Simulation summary

Compound  Symmetry  System  Functional  Result
rhombohedral PdPt2Co  R-3m, #166  -  EAM (force field)  modulus of rigidity (Hill average) 66.91 GPa; modulus of elasticity (Hill average) 184.5 GPa; elastic stiffness constant C11 381.0 GPa; elastic stiffness constant C12 220.7 GPa; elastic stiffness constant C13 191.5 GPa; elastic stiffness constant C33 327.8 GPa
CdZnSeTe  P1  neutral Te vacancy (site 1 of 4), 32-atom cell, from the pure elements  PET-OMAD-S (machine-learned potential)  defect formation enthalpy ΔH_f 2.62 eV
monoclinic Au2Ag2As3PO8  Pm, #6  -  r²SCAN+D3(BJ)  volume per atom 15.0 Å3/atom
orthorhombic Co2FeScSb2  Pmn21, #31  -  MACE-MPA-0 (machine-learned potential)  modulus of rigidity (Hill average) 45.48 GPa; modulus of elasticity (Hill average) 120.8 GPa; polycrystalline Poisson's ratio ν (Hill average) 0.329; speed of sound (longitudinal, polycrystalline) 4.969 km s⁻¹; isotropic aggregate V_S 2.511 km s⁻¹; Θ_D (elastic) 321.4 K